Zn3CdGe2Pb2As8 (space group C2); r2SCAN; density of states within about 0.4 eV of the Fermi level: 0.124 states/eV per atom; energy of mixing from Zn2GePbAs4 and Cd2GePbAs4 in the I-42m structure: 4.261 meV/atom
Bi1 Ca1 Hf1 O6 Sr1 (space group Cm); optPBE-vdW (remark: doubtful: the average over energy may be far from the value at the Fermi level itself, and can even change the other way); density of states within about 0.4 eV of the Fermi level: 0.216 states/eV per atom
C2 P1 Se1 Zr4 (space group P6̄m2); HSE06; density of states within about 0.4 eV of the Fermi level: 0.284 states/eV per atom
C4 Mn1 Mo5 N4 Ru2 (space group P3̄m1), far pair; HSE06; density of states within about 0.4 eV of the Fermi level: 0.416 states/eV per atom